First-principles data

CdZnO₂ (P3m1), +4.5% (0001) biaxial strain; DFT-r2SCAN; ε_⊥ (normal to the (0001) plane) -5.277 %
WMo3Te8 (Pmm2), -0.8% biaxial strain in the (010) plane; rev-vdW-DF2; calculated minimum direct energy gap 0.768 eV
BaSnZr₂O₆ (Pmm2); DFT-PBE; ρ 5.869 g/cm^3; average distance from each atom to its closest neighbor 2.172 Å; cell parameter a 4.205 Å; lattice parameter b 8.409 Å; unit-cell parameter c 4.277 Å; average of the 4 shortest interatomic distances from the Sn site 2.399 Å
CaZn2Ga2 (P4/nmm); SevenNet-l3i5 (machine-learned potential); average volume per atom 19 A^3/atom
InGaAlP3 (Cm); DFT-r2SCAN; formation energy -0.5 eV per atom
ScNiBi (F4̄3m), same cell size and shape as YNiBi; MACE-MPA-0 (machine-learned potential); Hill shear modulus 39.08 GPa; Hill Young's modulus E_H 95.47 GPa; stiffness matrix element C11 110.2 GPa; stiffness matrix element C12 30.68 GPa; stiffness matrix element C44 38.64 GPa; ν_H 0.222
Ta₂TiC₃ (P3̄m1), same cell size and shape as Ta₂VC₃; DFT-PBE (remark: doubtful); DOS at the Fermi level 0.322 states/eV per atom
brannerite-type thorium titanate; LAK; calculated E_gap 3.7 eV